DFT results

Stillinger-Weber (force field) run on ordered CdS0.6Se0.2Te0.2 [R3m] finished: shear modulus (Hill average) = 32.39 GPa, Young's modulus (Hill average) = 81.30 GPa, elastic constant C11 = 99.95 GPa, elastic constant C12 = 33.71 GPa, elastic constant C13 = 31.11 GPa, elastic constant C33 = 106.3 GPa
SOGGA run on MgFeO2 [P4/mmm] finished: volume = 9.5 Å³ per atom
HSE06+D3(BJ) run on ZrPt2S2Se4 [C2/m] finished: electron effective mass = 0.63 electron masses
LDA run on ZnBiCl [Cmcm] finished: formation energy = -0.53 eV per atom
LDA run on CoPtSi4 [P4/mmm] (remark: doubtful: the cell and its end members may not have kept one structure) finished: energy of mixing from CoSi2 and PtSi2 in the Fm-3m structure = -11.04 meV/atom
GGA-PBEsol run on SrPtAs2O8 [C2/m], on the lattice of BaPtAs2O8 (remark: without LO-TO splitting) finished: highest zone-center phonon = 880 cm⁻¹
GGA-PBEsol run on BiCuSeO [P4/nmm], -1.5% isotropic strain within the (001) plane finished: energy relative to the unstrained cell = 3.541 meV/atom, mean in-plane stress, positive in tension = -2.295 GPa
AM05 run on Zr2PtSi2 [Immm] finished: density of states within about 0.2 eV of the Fermi level = 0.547 states/eV per atom
PET-OMat-S (machine-learned potential) run on ordered CuIn0.5Ga0.5Te2 [I-42m] (remark: without LO-TO splitting) finished: highest zone-center phonon = 201 cm⁻¹
vdW-DF-cx run on ordered PtSe1.5Te0.5 [P3m1] finished: formation energy = -0.37 eV per atom
GGA-PBEsol run on Ti2VSn [P4/mmm] finished: density of states within about 0.2 eV of the Fermi level = 0.807 states/eV per atom, mean Fermi velocity = 2.972 10⁵ m/s, shear modulus (Hill average) = 60.51 GPa, Young's modulus (Hill average) = 157.9 GPa, elastic constant C11 = 193.7 GPa, elastic constant C12 = 112.3 GPa
N12 run on L10 NbIr, under biaxial strain of +1.6% in the (110) plane, other dimensions fixed finished: calculated band gap = 0.00 eV; vs measured: unstrained NbIr (phase not stated): band gap 0 eV (a metal, no gap)